Computed values

With PET-OMat-S (machine-learned potential), we obtain for Rh2Pd3 in I4/mmm a bulk elastic modulus of 187 GPa. Calculations on MoTiNb4 in P-3m1 with GGA-PBEsol yield a bulk elastic modulus of 183 GPa. Calculations on HfIrCoAl in F-43m with PET-OMat-S (machine-learned potential) yield a bulk elastic modulus of 188 GPa. Calculations on Ni8ReCr in P4/m with GGA-PBEsol yield a bulk elastic modulus of 263 GPa. Calculations on MgCaLi2Cl6 in R3 with GGA-PBEsol yield a bulk elastic modulus of 33 GPa. Calculations on PbCdCu2Te4 in I-42m with GGA-PBEsol yield a bulk elastic modulus of 48 GPa. With GGA-PBEsol, we obtain for CuAuZr4 in Cmmm a bulk elastic modulus of 126 GPa. With rVV10, we obtain for PtHgCl6 in C2/m a bulk elastic modulus of 25 GPa. Calculations on Ti2Zr3Mg in P4/mmm with HSE yield a bulk elastic modulus of 84 GPa. Calculations on Cd3BAsO3 in P63/mmc with GGA-PBEsol yield a bulk elastic modulus of 77 GPa. Calculations on PtPdTi6 in Pm-3 with GGA-PBEsol yield a bulk elastic modulus of 161 GPa. With GGA-PBEsol, we obtain for InPdPt in C2/m a bulk elastic modulus of 179 GPa. With PET-OMat-S (machine-learned potential), we obtain for PbMnSr2Te4 in P2/m a bulk elastic modulus of 37 GPa. With GGA-PBEsol, we obtain for NbZrSb in I4/mmm a bulk elastic modulus of 139 GPa. With MACE-MPA-0 (machine-learned potential), we obtain for Ir2CaC2 in Fddd a bulk elastic modulus of 160 GPa. Calculations on Mg4Te3O in P-43m with HSE yield a bulk elastic modulus of 49 GPa. Calculations on Hg2ZnAu6Pt3 in Cmm2 with PET-OMat-S (machine-learned potential) yield a bulk elastic modulus of 125 GPa. With PET-OMat-S (machine-learned potential), we obtain for MoV5N6 in P-62m a bulk elastic modulus of 353 GPa. Calculations on ordered In0.8Ga0.2P0.4As0.6 in R3m with PET-OMat-S (machine-learned potential) yield a bulk elastic modulus of 52 GPa. Calculations on In4CuAg in P4/mmm with MACE-MPA-0 (machine-learned potential) yield a bulk elastic modulus of 49 GPa. With GGA-PBEsol, we obtain for MgPt2La2 in Immm a bulk elastic modulus of 88 GPa. With MACE-MPA-0 (machine-learned potential), we obtain for ordered Mg0.25Cd0.75Se0.75S0.25 in R3m a bulk elastic modulus of 43 GPa. Calculations on AuCs4I2Cl in P2/m with SevenNet-l3i5+D3(BJ) (machine-learned potential) yield a bulk elastic modulus of 11 GPa. Calculations on MnPd2Hf in I4/mmm with GGA-PBEsol (remark: doubtful: differences from other cells or methods may come from unequal k-meshes, smearings or other settings) yield a bulk elastic modulus of 167 GPa.